WC gives RbCuCoTe2 (I-4m2, #119) a N(E) within ~0.2 eV of EF of 0.972 states/eV per atom, a spin polarization near EF of -57.95 % and a largest local spin magnetic moment μ_spin of 1.775 Bohr magnetons.

r²SCAN gives Cd3Sn2Se2Te3 (C2/m, #12) (under biaxial strain of -0.75% in the (001) plane) a N(E) within ~0.2 eV of EF of 0.085 states/eV per atom, a strain energy Es of 0.791 meV atom⁻¹ and a mean in-plane stress σ∥ (positive = tensile) of -0.607 GPa.